tetragonal ordered YSc₀.₅In₀.₅N₂ in I4̄m2 by r2SCAN -> calculated lowest direct bandgap 1.233 eV
orthorhombic SiI₃At in Pmn2₁, P = 2 GPa by rev-vdW-DF2 -> calculated lowest direct bandgap 1.352 eV
monoclinic C₃H₅AuClN in P2₁/m by rVV10 -> calculated lowest direct bandgap 3.500 eV
trigonal Mg₂PbZnS₄ in P3m1, at the lattice parameters of Mg₂HgZnS₄ by SCAN+rVV10 -> calculated lowest direct bandgap 1.900 eV
hexagonal LaFI₂ in P6₃/mmc by DD-PBE0 -> calculated lowest direct bandgap 4.289 eV
rhombohedral ordered Mg₀.₄Zn₀.₆S₀.₄Te₀.₆ in R3m, -2% strain applied along the [11̄00] axis by WC -> calculated lowest direct bandgap 0.681 eV
B8AsP3Sb4 in C2 by PBE0-1/3 -> calculated lowest direct bandgap 2.703 eV
cubic xenon in Fm3̄m by N12-SX -> calculated lowest direct bandgap 7.239 eV [experiment: Xe (solid, Fm-3m): band gap = 9.28 eV (exciton absorption spectrum)]
O3-sodium cobalt oxide in R3̄m, -1% strain applied along the [11̄00] axis by HSE03 -> calculated lowest direct bandgap 3.944 eV
Cs3PO2S2 in Imm2 by r2SCAN -> calculated lowest direct bandgap 3.539 eV
triclinic C₈H₂₆Ga₂N₄ in P1̄ by r2SCAN+D3(BJ) (remark: doubtful: the cell isn't fully relaxed) -> calculated lowest direct bandgap 4.006 eV
InTeO3H in P-1 by HSE06 -> calculated lowest direct bandgap 3.016 eV, median optical excitation energy 7.751 eV
Mg2Hg4SSe5 in P3m1, -3% biaxial strain in the (0001) plane, other dimensions held by HSE06 -> calculated lowest direct bandgap 0.513 eV
orthorhombic ordered SrS₀.₂Se₀.₈ in Immm by HSE06 -> calculated lowest direct bandgap 3.311 eV
monoclinic TaNbO₅ in Cm, +4.5% shear, axes [001] and [010] by r2SCAN (remark: doubtful: it relaxed to a cell whose proportions differ from the given one's by over 8%) -> calculated lowest direct bandgap 3.366 eV
monoclinic LaYbH₂O₄ in Pm, biaxial ε∥ = -2.4%, (100) plane by HSE06 (remark: 4f levels left out) -> calculated lowest direct bandgap 5.611 eV, median optical excitation energy 11.97 eV, E_strained − E_unstrained 8.628 meV/atom, average of the two in-plane principal stresses (tension taken as positive) -4.765 GPa